DFT results

When SnTe2Zn (space group P4/mmm, #123) is calculated with SCAN (remark: doubtful: it includes the strain energy of another functional's geometry), the formation energy referenced to the Fm-3m phases of SnTe and ZnTe is 55.09 meV per atom.